| compound | space group | theory | electron effective mass m* [mₑ] |
|---|---|---|---|
| arsenic pentachloride | C2/m | LDA | 0.63 |